Computed values

La segregant at the Σ3 (111)[1-10] STGB in bcc Mo, one solute atom per 0.69 nm² | PBEsol (remark: the same calculation in r2SCAN missed its lab check) | solute segregation energy to the lowest-energy site from a substitutional site in bulk Mo (negative if bound) -1.84 eV